Calculated properties

hexagonal TaMoS4 [P-6m2, hexagonal], As-for-S substitution (AsS) (next to 3 Ta), with 25% arsenic by PBE+D3(BJ) -> density of states within about 0.4 eV of the Fermi level 0.276 states/eV per atom